Calculated properties

At the HSE06 hybrid DFT level, the tin–beryllium complex (Sn_C–Be_C) in cubic diamond (carbon) (charge -1, spin 1/2, about C3v symmetry, nucleus: C with 3 C at 1.50 to 1.51 Å and 1 Sn at 1.93 Å, 3.3 Å from the atom with the most spin, mean of 3 alike) shows a ¹³C hyperfine tensor eigenvalue with the smallest absolute value of 11.4 MHz, a principal ¹³C hyperfine coupling constant of intermediate magnitude of 11.6 MHz, a largest-magnitude principal component of the carbon-13 HFC tensor of 19.6 MHz and a part of the ¹³C hyperfine constant a_iso due to core-electron spin polarization of -2.38 MHz.